Simulation summary

r2SCAN meta-GGA run on Tl2VF6 (space group Fm-3m), neutral vanadium vacancy, 36-atom supercell finished: average displacement of first-nearest-neighbor atoms away from the defect site = 0.338 Å, largest atomic shift in the host crystal = 0.616 Å
r2SCAN meta-GGA run on Mg2InN (space group R-3m) (remark: doubtful) finished: near-Fermi-level density of states (DOS, window half-width ≈ 0.4 eV) = 0.211 states/eV per atom
HSE06 hybrid DFT run on MgScNi (space group P4/mmm), (110) surface, 9.0 Å film finished: near-Fermi-level density of states (DOS, window half-width ≈ 0.2 eV) = 0.563 states/eV per atom
HSE12s run on SrHgPb (space group Cmc21) finished: near-Fermi-level density of states (DOS, window half-width ≈ 0.4 eV) = 0.184 states/eV per atom
HISS run on PdPbF6 (space group R-3m), neutral hydrogen interstitial, 32-atom supercell finished: computed width of the largest electronic gap close to E_F = 3.346 eV, computed HOMO-LUMO gap = 3.346 eV, net spin magnetic moment per cell = 1 μB, maximum local spin moment = 0.682 μB
DFT (PBEsol) run on MgHfPtZn (space group F-43m) finished: ΔE_f = -0.63 eV per atom
r2SCAN meta-GGA run on Ba2CoN2, (001)-cut slab, with a thickness of about 13 Å, orientation given in the ordered crystal's own axes (remark: doubtful) finished: electron work function = 1.35 eV
SevenNet-0 (machine-learned potential) run on Ir3Zn2Ga (space group Cmmm) finished: bulk elastic modulus = 233 GPa
DFT-LDA run on WReS3Se (space group Cm), two-dimensional crystal, 1L (remark: doubtful) finished: electron work function = 4.16 eV
HSE06 hybrid DFT run on La4YSn3 (101) surface (space group I4/mcm), thickness t = 11.1 Å finished: near-Fermi-level density of states (DOS, window half-width ≈ 0.2 eV) = 0.788 states/eV per atom
PET-OMat-S (machine-learned potential) run on Mo3Cu4Al4 (space group Cm), Au substituting for Cu (site 4 of 4), 1 in 12 finished: ΔE_sub = -0.02 eV
r2SCAN meta-GGA run on YPd2Ga, (100) film, about 7 Å thick, with Si for the outermost Ga finished: electron work function = 4.33 eV
DFT-LDA run on Hf5Sn4 (space group P63/mcm) finished: near-Fermi-level density of states (DOS, window half-width ≈ 0.4 eV) = 0.545 states/eV per atom
DFT (PBEsol) run on Sc6BiSe3 (space group P21/m), (010) surface, 5.8 Å film finished: near-Fermi-level density of states (DOS, window half-width ≈ 0.2 eV) = 1.127 states/eV per atom
HSE06 hybrid DFT run on MgPb2SnS4 (space group P-1), neutral magnesium interstitial, 32-atom supercell, referenced to the pure elements (remark: doubtful: it includes the strain energy of another functional's geometry) finished: defect formation enthalpy ΔH_f = 1.13 eV
PBEsol+DMFT run on 1T-NbS2 (space group P-3m1), sulfur-site carbon, with 12.5% carbon finished: highest long-lived on-site d-electron moment in the paramagnetic (PM) phase = 0.147 μB, max. d-shell μ_inst = 1.675 μB
r2SCAN+rVV10 run on Co3Pt2Pd2Ni (space group P-4m2), cobalt-site aluminum (site 3 of 3), 1 in every 12 substituted finished: near-Fermi-level density of states (DOS, window half-width ≈ 0.4 eV) = 0.832 states/eV per atom, spin polarization near the Fermi level = -64.26 %, net spin magnetic moment per cell = 31.62 μB, maximum local spin moment = 2.227 μB
DFT (PBEsol) run on Hg2ZnTe3 (space group Cc) (remark: without LO-TO splitting) finished: maximum zone-center phonon frequency (no LO-TO splitting) = 176 cm⁻¹
rigid-ion Morse (force field) run on m-Li2ZrO3 finished: volume = 10.1 Å³ per atom
PBEsol+DMFT run on VW2Si6 (001) surface (space group C222), thickness t = 6.4 Å finished: computed E_gap = 0.00 eV
MACE-MPA-0 (machine-learned potential) run on BaSrLaO3 (space group C2/c) finished: Voigt–Reuss–Hill shear modulus = 39.81 GPa, Young's modulus (Voigt–Reuss–Hill average) = 98.80 GPa, largest normal-mode wavenumber at the simulation cell's Brillouin-zone center = 287.8 cm⁻¹, formation energy referenced to the Immm phases of Ba2LaO3 and Sr2LaO3 = 3.532 meV/atom, Poisson's ratio (Voigt–Reuss–Hill average) = 0.241, longitudinal sound speed in the polycrystalline material = 4.457 km s⁻¹
WC run on PbSn2Te3 (100) surface (space group Immm), thickness t = 6.7 Å (remark: doubtful: it includes the strain energy of another functional's geometry) finished: surface formation energy = 0.53 J/m2
HSE06 hybrid DFT run on CoSn (space group P63/mmc) (remark: doubtful: it includes the strain energy of another functional's geometry) finished: ΔE_f = 0.32 eV per atom [experimental value: CoSn (P6/mmm): formation enthalpy = -7 kcal/mol, or -0.152 eV/atom (298 K)]
DFT (PBEsol) run on Sc2In2GaN5 (space group R-3m), neutral indium vacancy, 30-atom supercell (remark: doubtful: the moment doesn't fit the electron count, so bands are partly filled on this k-mesh) finished: net spin magnetic moment per cell = 1.125 μB, maximum local spin moment = 0.288 μB